| Formula | Symmetry | Case | Method | Volume [Å³ per atom] |
|---|---|---|---|---|
| VTaCSi | R3m, rhombohedral | uniaxial [0001] strain of +2% | PET-MAD-S 1.6 (machine-learned potential) | 12.7 |
| RbPbI2Br | P4/mmm | at 2 GPa | SCAN | 43.0 |